Computed values

According to r2SCAN+U shifted to the HSE06 gap, Rb2VO(P2O7) (P212121) has a n_∞ of 1.60, a high-frequency dielectric constant of 2.56, a real part of the complex refractive index at 589 nm of 1.61, a birefringence Δn at long wavelengths of 0.071, a birefringence at 589 nm of 0.076 and an Abbe no. of 56.